Computed values

We ran r2SCAN on Sc3MgIn (space group Cmcm) and found that its E_form is -0.3 eV/atom.

We ran r2SCAN on BiInAg6 (space group P-6m2) and found that its E_form is 0.0 eV/atom.

When Sn3CuPd4La2 (space group P-4m2) is calculated with r2SCAN, the E_form is -0.8 eV/atom.

When rubidium copper trichloride (RbCuCl3) (space group Pbcn) is calculated with r2SCAN+U+rVV10, the E_form is -1.4 eV/atom.

We ran r2SCAN+rVV10 on Cm(H2PO2)3·H2O (space group P-1) and found that its E_form is -1.5 eV/atom.

We ran r2SCAN on PtRhRuTi (space group Pmmm) and found that its E_form is -0.7 eV/atom.

When InWTi6 (space group R-3m) is calculated with r2SCAN, the E_form is -0.1 eV/atom.

When AlCoLi2O4 (space group C2/m) is calculated with r2SCAN+U, the E_form is -2.4 eV/atom.